DFT results

Within LAK ΔSCF on r2SCAN geometries, an O atom (neighbours Ga at 2.00 Å (which has 6 O), In at 2.17 Å (4 O), In at 2.21 Å (5 O), Ga at 2.23 Å (4 O); 2.57 Å from the defect) at an O vacancy holding one H (charge +1; as H on metal; the missing O was bonded to 2 In and 1 Ga; nearest metals Ga at 1.9 Å, In at 2.1 Å, In at 2.7 Å, In at 3.5 Å and In at 3.6 Å) in amorphous InGaZnO4 (remark: not checked against measurements; a learned potential made the glass; without the cell's charged background, about 0.2 eV higher per unit of positive charge) is found to have an O 1s BE shift vs. mean O BE of the defect-free film of -0.49 eV.